With ωB97M(2)//PBE0-D3(BJ), we obtain for gaseous MoI4 an energy of the broken-symmetry singlet relative to the triplet of 27.2 kJ mol⁻¹.
With transition-state theory on rev-vdW-DF2//r²SCAN+rVV10, we obtain for the reaction O-H* + HfCl4 → O-HfCl3* + HCl at a full inhibitor layer of acetic acid (bound by AcOH + OH* → C2H3O2* + H2O; 6.7 per nm²), less one molecule per cell, on a-HfO2 with an OH site density of 6.7 sites/nm² (supercell area 1.19 nm², p_gas = 10 Pa) (remark: not checked against measurements; from a constrained structure, not a true saddle; one patch of a glass that a learned potential made; with estimated vibrations) a log₁₀ of the net reaction rate per surface site (s⁻¹) at 150 °C, side reactions ignored of -7.2, a log₁₀ of the net reaction rate per surface site (s⁻¹) at 250 °C, side reactions ignored of -4.3 and a log₁₀ of the net reaction rate per surface site (s⁻¹) at 350 °C, side reactions ignored of -3.7.
Calculations on an O atom (bonded to 2 In and 2 Zn at 2.05 to 2.20 Å) in a-In-Zn-O (cation ratio In:Zn = 1:2) (pristine, quenched model 2) with LAK on r²SCAN geometries (remark: such values missed their lab check; a learned potential made the glass) yield a ¹⁷O quadrupolar coupling constant C_Q of 2.74 MHz.
With optB88-vdW//rev-vdW-DF2, we obtain for Rh–O bond cleavage in adsorbed RhO on Rh(111), leaving Rh* and O* (remark: this method puts whole depositions too far uphill) a reaction energy E_rxn, non-interacting separate adsorbates of -0.28 eV.
Calculations on the dissociative attachment process e + SiH2(CF3) → H⁻ + SiH(CF3) in the gas phase with B2GP-PLYP-D3(BJ)//ωB97X-D3(BJ) (remark: not checked against measurements) yield a thermochemical threshold at 0 K of 2.33 eV.
Calculations on InGaZnO4 (R3m) with Si on 4% of the In sites (4.9×10²⁰ cm⁻³) (crystal with Ga and Zn in separate layers, periodic array of neutral dopants, at the undoped r2SCAN lattice, no spin-orbit coupling) with TASK on r²SCAN geometries (remark: the same calculation in HSE06 missed its lab check) yield a c-axis optical effective mass of the undoped host at the same electron density in the rigid-band approximation of 0.376 mₑ and a free-carrier optical mass for light polarized perpendicular to c (rigid-band host, equal electron concentration) of 0.366 mₑ.
Calculations on an isolated pair of neutral Cr and Hf atoms (lowest electronic state found, relative to the separate atoms) with scalar-relativistic PBE0 (remark: not checked against measurements) yield a V(r = 0.7 Å) of 638.6 eV, a V(r = 0.8 Å) of 358.1 eV and a V(r = 0.9 Å) of 205.0 eV.
With r²SCAN + Boltzmann transport with a constant mean free path, we obtain for Ge2Lu2Mg (P4/mbm) (r2SCAN-optimized geometry) (remark: not checked against measurements) an orbital MR (B ⊥ I, Bλ = 100 T nm, three-axis average) of 2.1 %, an orbital MR (B ⊥ I, Bλ = 1000 T nm, three-axis average) of 62 %, a three-axis-averaged longitudinal orbital magnetoresistance at Bλ = 100 T·nm of 1.0 % and a three-axis-averaged longitudinal orbital magnetoresistance at Bλ = 1000 T·nm of 19 %.
With RPBE ΔSCF on r²SCAN+rVV10 geometries, we obtain for a surface Mo atom (bonded to 10 Mo, and to O of the adsorbate; 0.1 Å above the adsorbate-free surface's top heavy atom) beside intact adsorbed H2O on uncovered (110) face of molybdenum (coverage = 0.89/nm2) (remark: at best metastable, as a reacted form is lower) a Mo 3d5/2 BE (vs. EF, one-point calibration to experiment) of 227.85 eV and a Mo 3d5/2 CLS relative to the substrate component of -0.04 eV.
Calculations on Sc-doped antipolar orthorhombic Pbca Hf0.5Zr0.5O2 with 6.25% Sc on the cation sites and 1.56% charge-compensating O vacancies on the O sites (polar-phase (111) in-plane lattice, ε∥ = -2%, this phase in its lowest-energy epitaxial orientation, single quasirandom Hf15Zr15Sc2O63 supercell) with r²SCAN (remark: not checked against measurements) yield a theoretical band-gap energy (counting any defect levels) of 4.0 eV.
Calculations on nitrogen vacancy (V_N) in the vicinity of the Si2N2O/Si(001) interface (4.3 Å into the amorphous Si2N2O from interface 1, total charge +1, reaction: among the atoms of the N vacancy + H2, a step that breaks Si-Si and H-H and forms N-Si, Si-H, Si-H and Si-H) with r²SCAN + transition-state theory with a kT/h prefactor (remark: one path at one site in one model; a more direct path may be much lower; the H2 is bound to the site; not checked against measurements) yield a log10 k_−1 (k_−1 in s⁻¹, reverse step, ZPE-corrected) at 125 °C of 1.2 and a log10 k_−1 (k_−1 in s⁻¹, reverse step, ZPE-corrected) at 400 °C of 6.2.
Calculations on Ta(110) with Zr in a quarter of its top layer with RPBE (remark: the added element's arrangement is assumed) yield a work function φ of 4.3 eV.
Calculations on Ge-doped, O-deficient polar orthorhombic Pca2_1 ZrO2 with Ge on 6.25% of cation sites and uncompensated vacancies on 1.56% of O sites (fully relaxed, single Zr30Ge2O63 SQS) with r²SCAN+rVV10 yield a mean qB(Ge) of 1.92 e, a mean qB(Zr) of 2.69 e and a mean qB(O) of -1.34 e.
Calculations on gaseous MnCl(CO)5 (name: pentacarbonylchloromanganese) with ωB97M-V without VV10//ωB97X-D3(BJ) (remark: not checked against measurements) yield a mean static electronic polarisability of 17.0 Å^3.
With r²SCAN, we obtain for an O atom (bonded to 2 Ga and 1 Zn; 3.82 Å from the defect) at interstitial H (charge +1; as a hydroxyl; nearest metals Zn at 2.6 Å, In at 2.6 Å, In at 2.7 Å, Ga at 3.3 Å and Ga at 3.6 Å) in low-density a-InGaZnO4 (ρ = 4.75 g/cm³) (remark: not checked against measurements; a learned potential made the glass; includes a lasting rearrangement of the glass; without the cell's charged background, about 0.2 eV higher per unit of positive charge; with the core hole its sign may differ) an O 1s BE shift (initial state only) vs. mean O BE of the defect-free film of 0.35 eV and an initial-state O 1s core-level binding energy shift relative to the same atom in the defect-free structure of 0.03 eV.
Calculations on the elementary step CHCHCCH* + * → CHCHCC* + H* on Ru(10-15) with rev-vdW-DF2 (remark: this method missed its lab check) yield an Ea from the adsorbed reactant of 0.51 eV.